First-principles data

formula; space group; case; theory; magnetization M [μB/atom]
monoclinic Hf2O7Ti2; C2/m, No. 12; -; MGGAC; 0.18
Ni7Sn; P-6m2; -3.6% biaxial strain in the (0001) plane; r2SCAN+rVV10; 0.40